Zn3Mn9O16 (P-4m2, tetragonal), (001) surface, on: anion by r²SCAN+U -> H adsorption energy at an anion site -0.91 eV
Mg3V2O8 (Cmce), (110) surface by r²SCAN+U -> H adsorption energy at an anion site -0.16 eV
YMoO3 (R-3, rhombohedral), (01-12) surface by r²SCAN+U -> H adsorption energy at an anion site 0.10 eV
Y2Mo4O15 (P2_1/c, monoclinic), (100) surface by r²SCAN+U -> H adsorption energy at an anion site -0.16 eV
Sc2MoO6 (P4_2/mnm, tetragonal), (110) surface by r²SCAN+U -> H adsorption energy at an anion site -0.96 eV
thortveitite-type Mn2V2O7, (110) surface by r²SCAN+U -> H adsorption energy at an anion site -0.26 eV
holmium iron garnet (Ho3Fe5O12), (100) surface by r²SCAN+U -> H adsorption energy at an anion site -2.18 eV
AlVO3 (R-3, rhombohedral), (100) surface by r²SCAN+U -> H adsorption energy at an anion site -0.19 eV